DFT results

In4PAs2Sb [I-4] was studied in PBEsol, where its GH equals 25.63 GPa, its VRH Young's modulus equals 66.41 GPa, its elastic modulus C11 equals 76.80 GPa, its elastic modulus C12 equals 42.82 GPa, its elastic modulus C13 equals 42.89 GPa and its elastic modulus C33 equals 76.45 GPa. Within PET-OMAD-S (machine-learned potential), Ti3W3Si4 [Amm2, #38] is found to have a GH of 114.3 GPa, a VRH Young's modulus of 287.7 GPa, a Hill-averaged Poisson ratio of 0.259, a longitudinal acoustic velocity (polycrystalline average) of 6.116 km s⁻¹, a speed of sound (shear waves, polycrystal) of 3.489 km s⁻¹ and a Debye temperature from elastic wave velocities of 475.8 K. Within SevenNet-l3i5 (machine-learned potential), Ti6VMoC4 [R3m, #160] is found to have a GH of 70.39 GPa, a VRH Young's modulus of 186.5 GPa, an elastic modulus C11 of 288.7 GPa, an elastic modulus C12 of 138.2 GPa, an elastic modulus C13 of 117.8 GPa and an elastic modulus C33 of 273.8 GPa. Within SevenNet-0 (machine-learned potential), CdZn5S4Te2 [P3m1, #156] is found to have a GH of 18.23 GPa, a VRH Young's modulus of 49.23 GPa, an elastic modulus C11 of 78.49 GPa, an elastic modulus C12 of 45.28 GPa, an elastic modulus C13 of 37.49 GPa and an elastic modulus C33 of 95.28 GPa.